Calculated properties

r2SCAN+rVV10 gives Cs₅SeI₃ in P4/mmm, no. 123 a first-step mass loss due to I release of 33.9 %.
r2SCAN+rVV10 predicts that Cs₂CaScI₆ in P6₃/mmc, no. 194 has a first-step mass loss due to I release of 22.8 %.
r²SCAN predicts that Cs₂CaYI₆ in P6̄m2, no. 187 (species: I, start: crystal) has a first-step mass loss due to I release of 11.0 %.
r2SCAN+rVV10 gives Ca₂ThI₆ in P3m1, no. 156 a first-step mass loss due to I release of 23.6 %.
r2SCAN+rVV10 predicts that Mg₂ZrI₆ in P2₁/m, no. 11 has a first-step mass loss due to I release of 28.2 %.